Computed values

Calculations on a native Si interstitial (Si$_\text{i}$) in beta-SiC (spin magnetic moments of 0 and 1 μB in charge states +4 and +3, respectively) with DFT-r2SCAN (remark: depends on the cell's size; such values missed their lab check) yield a luminescence band width at 0 K for capture of an electron by the defect with charge +4 of 0.26 eV and an emission FWHM at 0 K for hole capture in charge state +3 of 0.28 eV.
Calculations on the H-Ti pair (H$_\text{i}$–Ti$_\text{Hf}$) in monoclinic HfO$_{2}$ in P2$_{1}$/c, monoclinic (total spin moment of 0 μB in the +1 charge state and 1 μB in the 0 charge state, with a metastable structure in the +1 charge state) with DFT-r2SCAN (remark: the host also self-traps holes; such values missed their lab check) yield an emission FWHM at 0 K for hole capture in charge state 0 of 0.52 eV.
With DFT-r2SCAN, we obtain for W on Hf's site next to interstitial H in HfZrO4 in Pc (net spin 1 μB at charge +2 and 2 μB at charge +1, in a metastable form at charge +1) (remark: the pair isn't bound at some charges; the host also self-traps holes; such values missed their lab check) an emission FWHM at 0 K for hole capture in charge state +1 of 0.52 eV.
With HISS, we obtain for a native As interstitial (As$_\text{i}$) in cubic GaAs (total spin moment of 0 μB in the +1 charge state and 1 μB in the 0 charge state, with a metastable structure in the +1 charge state) (remark: such values missed their lab check) a luminescence band width at 0 K for capture of an electron by the defect with charge +1 of 0.09 eV and an emission FWHM at 0 K for hole capture in charge state 0 of 0.11 eV.
Calculations on the vacancy-Mg pair (VAl–MgAl) in 2H-AlN (spin magnetic moments of 2 and 1 μB in charge states -2 and -3, respectively) with DFT-r2SCAN (remark: the pair isn't bound at some charges; such values missed their lab check) yield a luminescence band width at 0 K for capture of an electron by the defect with charge -2 of 0.50 eV and an emission FWHM at 0 K for hole capture in charge state -3 of 0.42 eV.
With DFT-r2SCAN, we obtain for the Be–vacancy pair (VC–BeC) in diamond (C) (spin magnetic moments of 0 and 1 μB in charge states 0 and -1, respectively) (remark: such values missed their lab check) an emission FWHM at 0 K for hole capture in charge state -1 of 0.19 eV.
Calculations on N on O's site next to a vacancy of O in α-Al2O3 in R-3c (net spin 0 μB at charge +1 and 1 μB at charge 0) with DFT-r2SCAN (remark: such values missed their lab check) yield a luminescence band width at 0 K for capture of an electron by the defect with charge +1 of 0.74 eV and an emission FWHM at 0 K for hole capture in charge state 0 of 0.72 eV.
With HISS, we obtain for interstitial O in monoclinic ZrO2 in P21/c (net spin 1 μB at charge -1 and 0 μB at charge -2) (remark: one charge is never the lowest (negative U); such values missed their lab check) a luminescence band width at 0 K for capture of an electron by the defect with charge -1 of 0.69 eV.
Calculations on a Sc-on-Ti substitution (ScTi) in anatase (TiO$_{2}$) (spin magnetic moments of 0 and 1 μB in charge states +1 and 0, respectively) with HISS (remark: the same atoms are lower as another defect; the spin is unsure; may be a broken-symmetry spin state; such values missed their lab check) yield a luminescence band width at 0 K for capture of an electron by the defect with charge +1 of 0.65 eV.
Calculations on the Te-S pair (TeSi–SSi) in diamond cubic Si in Fd$\bar{3}$m, cubic (spin magnetic moments of 1 and 0 μB in charge states +1 and 0, respectively) with HISS (remark: depends on the cell's size; such values missed their lab check) yield a luminescence band width at 0 K for capture of an electron by the defect with charge +1 of 0.03 eV and an emission FWHM at 0 K for hole capture in charge state 0 of 0.03 eV.
Calculations on a Pt-on-Ga substitution (PtGa) in cubic GaP (spin magnetic moments of 1 and 0 μB in charge states 0 and -1, respectively) with DD-r2SCAN (remark: the spin is unsure; a lower electronic state was found; such values missed their lab check) yield a luminescence band width at 0 K for capture of an electron by the defect with charge 0 of 0.13 eV and an emission FWHM at 0 K for hole capture in charge state -1 of 0.14 eV.
With HISS, we obtain for a Sb-on-Cd substitution (SbCd) in zinc-blende CdTe (spin magnetic moments of 1 and 0 μB in charge states +2 and +1, respectively) (remark: such values missed their lab check) a luminescence band width at 0 K for capture of an electron by the defect with charge +2 of 0.15 eV.